Calculated properties

Sb6SeS5 in P1 by r2SCAN+D3(BJ) (remark: doubtful: it includes the strain energy of another functional's geometry) => energy of mixing from SbSe and SbS in the Imm2 structure 2.442 meV/atom